Calculated properties

* MnCoF₄ (space group #35), neutral manganese-on-cobalt antisite defect, 24-atom host supercell: PBE net spin moment of the cell 2 μB, largest spin moment on one atom 4.449 μB
* In₅GaP₄As₂ (space group #1), neutral vacancy on the arsenic sublattice (next to 4 In), 24-atom host supercell: PBE (remark: doubtful) net spin moment of the cell 0.174 μB, largest spin moment on one atom 0.014 μB
* GeSiO₄ (space group #82), gallium atom occupying a silicon lattice site, sublattice concentration 1/5: r2SCAN net spin moment of the cell 1 μB, largest spin moment on one atom 0.192 μB
* HgCd₂S₂Se (space group #156), copper atom occupying a cadmium lattice site (next to 4 S), sublattice concentration 1/8: PBE (remark: doubtful: the moment doesn't fit the electron count, so bands are partly filled on this k-mesh) net spin moment of the cell 0.552 μB, largest spin moment on one atom 0.189 μB
* Ga₂AlN₃ (space group #8), neutral vacancy on the gallium sublattice (site 4 of 4), 24-atom host supercell: MS2 net spin moment of the cell 3 μB, largest spin moment on one atom 0.258 μB
* Hf₂TiVO₈ (space group #8), nitrogen atom occupying an oxygen lattice site (next to 1 Hf, 1 Ti and 1 V), N doping level: 12.5%: PBE net spin moment of the cell 0.000 μB, largest spin moment on one atom 0.000 μB
* CsO3Cl (space group P21/m), Se substituting for Cl, 12.5% Se: AM05 net spin moment of the cell 1 μB, largest spin moment on one atom 0.248 μB
* GeCrTe₃, neutral vacancy on the tellurium sublattice in a sheet, 30-atom host supercell: PBEsol net spin moment of the cell 18 μB, largest spin moment on one atom 2.919 μB
* CuAu-I GaAlAs₂, neutral vacancy on the gallium sublattice, 32-atom host supercell: PBE (remark: doubtful: the moment doesn't fit the electron count, so bands are partly filled on this k-mesh) net spin moment of the cell 1.884 μB, largest spin moment on one atom 0.125 μB
* CdMnTi2O6 (space group Pc), Al substituting for Cd, 1 in 4: PBEsol (remark: not the ground state; doubtful: the moment doesn't fit the electron count, so bands are partly filled on this k-mesh) net spin moment of the cell 19.6 μB, largest spin moment on one atom 3.920 μB
* Rb₄GaVF₁₂ (space group #164), neutral vanadium self-interstitial, 36-atom host supercell: PBEsol net spin moment of the cell 5 μB, largest spin moment on one atom 1.918 μB
* GaAlN2 (space group P3m1), neutral Al vacancy, 36-atom cell: PW91 net spin moment of the cell 3 μB, largest spin moment on one atom 0.669 μB